Computed values

crystal, space group, case, functional, remark, result
Al, Fm-3m, Ir on Al's site at the coherent twin boundary on (111), r²SCAN (VASP), -, "net atomic charge of Ir from Bader analysis, site nearest the fault plane -4.1 e; d_min(Ir–Al) at the site closest to the fault plane 2.753 angstrom; off-center displacement of Ir at the site closest to the fault plane 0.00 angstrom; Bader charge on Ir in the bulk-like region far from the fault -4.2 e; minimum Ir–Al distance far from the fault plane 2.750 angstrom; off-center displacement of Ir far from the fault 0.00 angstrom"
"gaseous (1,5-cyclooctadiene)(ethylcyclopentadienyl)iridium (Ir(EtCp)(cod))", -, "Ir atom (bonded to 9 C), isolated molecule", r²SCAN on r²SCAN+rVV10 geometries, -, ground-state q_Bader(Ir) 0.53 e; Bader charge of Ir with the core hole (hole charge included) 0.42 e
added Ir atom in a-HfO₂, -, "charge state +1, averaged over cells", r2SCAN, a learned potential made the glass, Bader charge of Ir at the start of migration 0.49 e; total spin magnetic moment at the initial NEB endpoint 0 μ_B; shortest interatomic distance to Ir in the initial state of migration 2.02 angstrom; E_strain of the glass (initial state of migration) 1.62 eV
adsorbate-free Ir(111), -, "surface Ir atom (bonded to 2 H and 9 Ir; 0.1 Å above the adsorbate-free surface's top heavy atom) beside reacted H2 (split into 2 × H (on Ir)), coverage = 0.98/nm2", r²SCAN on r²SCAN+rVV10 geometries, other products may be lower, ground-state q_Bader(Ir) 0.01 e; Bader charge of Ir with the core hole (hole charge included) -0.14 e
Rh, Fm-3m, "vacancy-mediated Ir diffusion, replacing rhodium, with a rhodium-site vacancy as its partner", r2SCAN, -, Bader charge on Ir in the most stable configuration -0.17 e; magnetic moment of Ir in the lowest-energy state 0.0 μ_B; ΔV_rel (ground state) -4.5 Å3; closest Ir-Rh contact in the lowest-energy structure 2.67 angstrom
Ru, P63/mmc, Ir on Ru's site at the top of the slip by 1/3[-12-10] on (10-10), r2SCAN, -, "net atomic charge of Ir from Bader analysis, site nearest the fault plane -0.44 e; shortest interatomic distance from Ir at the site adjacent to the fault plane (closest site) 2.586 angstrom; Bader charge on Ir in the bulk-like region far from the fault -0.43 e; nearest-neighbor distance of Ir far from the fault 2.651 angstrom; V_rel (far from the fault) 0.6 Å3"
amorphous Ir₄₅Ta₅₅ with one Ta atom replaced by Ir, -, site-averaged, r2SCAN, a learned potential made the glass, net atomic charge of Ir from Bader analysis -1.20 e; V_Bader(Ir) 18.6 Å3; atomic magnetic moment of Ir 0.0 μ_B; nearest-neighbour distance from Ir 2.62 angstrom
"one Ir atom on free-standing monolayer 1H-MoS2 with one S vacancy in the upper face, at 2% biaxial tension", -, where it lands from above, r²SCAN+rVV10, -, "net atomic charge of Ir from Bader analysis -0.34 e; Hirshfeld atomic spin moment, Ir 0.73 μ_B; total spin moment M_tot 1 μ_B; shortest Ir-Mo distance 2.49 angstrom"
"one iridium atom on an unsupported, defect-free monolayer of 1T-TiS₂", -, at the site where it adsorbs, r²SCAN+rVV10, -, net atomic charge of Ir from Bader analysis 0.00 e; shortest Ir-S distance 2.21 angstrom; shortest Ir-Ti distance 2.73 angstrom
"Ir adatom on free-standing 1H-MoSe₂ monolayer with a MoSe_3 vacancy cut from the upper face, one Mo removed with three of its Se neighbours", -, adsorption site on approach from below, r²SCAN+rVV10, -, "net atomic charge of Ir from Bader analysis -0.33 e; Hirshfeld atomic spin moment, Ir 0.34 μ_B; total spin moment M_tot 3 μ_B; shortest Ir-Se distance 2.40 angstrom; shortest Ir-Mo distance 2.88 angstrom"
"one Ir atom on free-standing pristine monolayer h-BN, at 2% biaxial tension", -, at the site where it adsorbs, r²SCAN+rVV10, -, "net atomic charge of Ir from Bader analysis -0.05 e; Hirshfeld atomic spin moment, Ir 2.58 μ_B; total spin moment M_tot 3 μ_B; shortest Ir-B distance 2.39 angstrom; shortest Ir-N distance 2.45 angstrom"
added Ir atom in a-Ni₅₀Zr₅₀, -, "optimized from starting points in the largest free-volume pockets, avg. over sites", r2SCAN, a learned potential made the glass, "Bader effective charge of Ir at the easiest hop's saddle, positive for electron loss -1.84 e; volume of the Bader basin of Ir at the easiest hop's saddle 23.6 Å3; magnetic moment of Ir at the saddle point of the jump with the lowest migration barrier 0.0 μ_B; first-neighbor distance of Ir at the saddle of the hop with the lowest activation energy 2.46 angstrom"
added Ir atom in a-ZrB₂, -, "optimized from starting points in the largest free-volume pockets, avg. over sites", r2SCAN, a learned potential made the glass, Ir Bader charge at the local minimum -1.21 e; Ir Bader volume at the local minimum 19.8 Å3; Ir magnetic moment at the energy minimum 0.0 μ_B; distance from Ir to its nearest neighbor at rest 2.08 angstrom
added Ir atom in a-WN, -, "optimized from starting points in the largest free-volume pockets, avg. over sites", r2SCAN, a learned potential made the glass, Ir Bader charge at the local minimum -0.21 e; Ir Bader volume at the local minimum 16.9 Å3; Ir magnetic moment at the energy minimum 0.0 μ_B; distance from Ir to its nearest neighbor at rest 2.11 angstrom
"1H-MoTe₂ monolayer, free-standing, with one top-side Te point vacancy and one Ir atom", -, adsorption site on approach from below, r²SCAN+rVV10, -, "net atomic charge of Ir from Bader analysis -0.52 e; Hirshfeld atomic spin moment, Ir 0.42 μ_B; total spin moment M_tot 1 μ_B; shortest Ir-Te distance 2.47 angstrom; shortest Ir-Mo distance 2.76 angstrom"
an extra Ir atom in amorphous Al2O3, -, "charge 0, mean over cells", r2SCAN, a learned potential made the glass, Bader charge of Ir at the highest-energy point of the migration path -0.42 e; net spin moment at the migration saddle point 1 μ_B; shortest interatomic distance to Ir at the migration transition state 1.97 angstrom; saddle-point strain energy of the amorphous network during migration 3.68 eV